Q: What does rev-vdW-DF2 give for a 2D form of WMoSSe3 (Pm, #6) (1-layer)?
A: The m_h* (harmonic average over directions) is 0.554 m₀.

Q: What does BLYP give for NaLi2Nb3Rh3In3 (Imm2, #44) (remark: doubtful)?
A: The m_h* (harmonic average over directions) is 0.284 m₀.

Task: estimate the DFT (r2SCAN) result for MgPbSSe (C2/m, #12).
Answer: m_h* (harmonic average over directions) 0.538 m₀

Task: estimate the DFT-LDA result for Cs2InBiI6 (R3, #146) (remark: doubtful).
Answer: m_h* (harmonic average over directions) 0.039 m₀